{"formula": "Ti2AlN", "sg": "P63/mmc", "case": "at 15 GPa", "xc": "DFT-PBEsol", "lattice constant a [Å]": 2.890, "lattice constant c [Å]": 13.19, "density [g/cm³]": 4.762, "mean distance to the nearest neighbour [Å]": 2.199, "shortest distance from Ti to its first shell of neighbours [Å]": 2.025, "longest distance from Ti to its first shell of neighbours [Å]": 2.025, "experiment": "Ti2AlN (H phase, P63/mmc) at ambient pressure: density 4.31 g/cm³ (298 K, from X-ray lattice parameters); Ti2AlN (MAX phase, P63/mmc) at ambient pressure: a = 2.98, c = 13.61 Å"}
{"formula": "tetragonal TiMoGe2", "sg": "P4mm", "xc": "PET-MAD-S 1.6 (machine-learned potential)", "elastic constant C44 [GPa]": 61.27, "Poisson's ratio (Hill average)": 0.251, "longitudinal speed of sound in a polycrystal [km/s]": 5.791, "transverse speed of sound in a polycrystal [km/s]": 3.340, "elastic Debye temperature [K]": 442.4}
{"formula": "tetragonal Hf2CN", "sg": "P4/mmm", "xc": "DFT (r2SCAN)", "density of states within about 0.4 eV of the Fermi level [states/eV per atom]": 0.197}
{"formula": "rhombohedral Ti2NbB6", "sg": "R-3m", "xc": "DFT (r2SCAN)", "density of states within about 0.4 eV of the Fermi level [states/eV per atom]": 0.223}
{"formula": "delafossite CuAlO2", "sg": "R-3m", "case": "at 2 GPa", "xc": "DFT-PBEsol", "lattice constant a [Å]": 2.837, "lattice constant c [Å]": 16.90, "density [g/cm³]": 5.182, "mean distance to the nearest neighbour [Å]": 1.863, "shortest distance from Cu to its first shell of neighbours [Å]": 1.851, "longest distance from Cu to its first shell of neighbours [Å]": 1.851, "experiment": "CuAlO2 (delafossite, R-3m) at ambient pressure: a = 2.86 Å, density 5.06 g/cm³"}
{"formula": "tetragonal YBi2O4Cl", "sg": "P4/mmm", "xc": "DFT-PBEsol", "lowest optical phonon at the zone centre (negative if imaginary) [cm⁻¹]": 56.76, "mean lattice thermal conductivity at 300 K [W/(m K)]": 7.208, "lattice thermal conductivity across the c axis at 300 K [W/(m K)]": 10.19, "mean lattice thermal conductivity at 300 K with a single isotope of each element [W/(m K)]": 7.230}
{"formula": "tetragonal PtRhCu2", "sg": "I-4m2", "xc": "MACE-MPA-0 (machine-learned potential)", "shear modulus (Hill average) [GPa]": 61.66, "Young's modulus (Hill average) [GPa]": 165.8, "elastic constant C11 [GPa]": 210.4, "elastic constant C12 [GPa]": 156.2, "elastic constant C13 [GPa]": 153.4, "elastic constant C33 [GPa]": 253.1}
{"formula": "cubic HfPtSi", "sg": "F-43m", "xc": "DFT-PBEsol", "remark": "without LO-TO splitting", "top optical phonon [cm-1]": 264}
{"formula": "hexagonal AuCd", "sg": "P6_3/mmc", "case": "using the AuSn cell parameters", "xc": "SevenNet-l3i5 (machine-learned potential)", "remark": "without LO-TO splitting", "top optical phonon [cm-1]": 111}
{"formula": "trigonal Ga2AlN3", "sg": "P3m1", "case": "biaxial ε_∥ = +1%, (0001) plane", "xc": "DFT-PBEsol", "lowest optical phonon at the zone centre (negative if imaginary) [cm⁻¹]": 123.8, "mean lattice thermal conductivity at 300 K [W/(m K)]": 115.0, "lattice thermal conductivity across the c axis at 300 K [W/(m K)]": 129.8, "lattice thermal conductivity along the c axis at 300 K [W/(m K)]": 85.18, "mean lattice thermal conductivity at 300 K with a single isotope of each element [W/(m K)]": 126.3}
{"formula": "tetragonal TiTaNb2", "sg": "P4mm", "case": "using the TiTaMo2 cell parameters", "xc": "DFT-PBEsol", "mean distance to the nearest neighbour [Å]": 2.743, "mean distance from the Nb site to its first shell of neighbours [Å]": 2.860}
{"formula": "cubic Li2RhAl", "sg": "F-43m", "case": "using the Li2AgAl cell parameters", "xc": "DFT (LDA)", "density of states within about 0.2 eV of the Fermi level [states/eV per atom]": 0.360, "mean Fermi velocity [10⁵ m/s]": 7.267}